formula  symmetry  system  method  remark  substitution energy E_sub [eV]
SnGeSe₃  No. 162  Sn-site Bi, 1/6 substitution  rev-vdW-DF2  -  -0.07
AlIn₃AsSb₃  No. 156  Al-site Cd, 1/4 substitution  DFT-HSE06  -  0.37
WLuBa₂O₆  No. 225  Lu-site Y, 1/4 substitution  MS-B86bl  doubtful: it includes the strain energy of another functional's geometry  -0.17
PdZrSi  No. 62  Si-site Ge, 1/8 substitution  SevenNet-l3i5 (machine-learned potential)  -  0.33
chalcopyrite AlAgS₂  -  Ag-site Er, 1/8 substitution  PET-OMat-S (machine-learned potential)  -  -0.60
TiBaO₃  No. 20  Ti-site Pd (site 1 of 2), 1/6 substitution  DFT-r2SCAN  -  8.92
α-SnS  No. 62  Sn-site Ca, 1/16 substitution  MACE-MPA-0 (machine-learned potential)  -  -2.73
TiTa₄C₅  No. 166  Ta-site vanadium (site 2 of 2), 1/16 substitution  DFT-r2SCAN  -  0.41
Ca₃SiO  No. 74  Ca-site Zr (10-fold site), 1/18 substitution  GAM  doubtful: it includes the strain energy of another functional's geometry  1.40
SnPb₆S₇  No. 71  S-site Cl (site 4 of 4), 1/14 substitution  DFT-PBEsol  doubtful: it relaxed to a cell whose proportions differ from the given one's by over 8%  -0.21
Pd₆S  No. 163  Pd-site Pt, 1/36 substitution  DFT (LDA)  doubtful: it includes the strain energy of another functional's geometry  0.15
Hf3Zr2Se7Te3  P3m1  S substituting for Se (site 6 of 7), 1 in 21  rVV10  -  -0.61
Nb₅TaC₃  No. 146  Ta-site Mo, 1/4 substitution  DFT-PBEsol  -  0.68
Hf2Pd9Sn  P4/mmm  Ag substituting for Pd (site 1 of 4), 1 in 18  DFT-HSE06  doubtful: it includes the strain energy of another functional's geometry  1.29
MnP-type PdSi  -  Pd-site Ge, 1/16 substitution  PET-MAD-S 1.6 (machine-learned potential)  -  3.03
Cu₂La₂O₅  No. 55  La-site Ca, 1/8 substitution  AM05  doubtful: it includes the strain energy of another functional's geometry  2.02